DFT results

With DFT-PBE, we obtain for RuGa3 in P42/mnm a calculated widest band gap in the vicinity of the Fermi level of 0.323 eV and a calculated energy separation between the highest filled and lowest empty states of 0.323 eV. With PBEsol+U, we obtain for Al4Y in Imma, no. 74 a density of states within about 0.4 eV of the Fermi energy of 0.303 states/eV per atom. Calculations on the (1 1 0) surface of zinc-blende hafnium(IV) carbide (film thickness 7.1 Å) with DFT-PBEsol yield an avg. NN distance rNN of 2.094 Å, a z_max − z_min of the slab's atomic positions of 5.176 Å and a minimum nearest-neighbour distance of 2.081 Å. With HSEsol, we obtain for neutral antisite tellurium on the selenium sublattice (Te(Se)) in a sheet of ScSbSeTe2 (35-atom supercell) a calculated widest band gap in the vicinity of the Fermi level of 1.401 eV and a calculated energy separation between the highest filled and lowest empty states of 1.401 eV.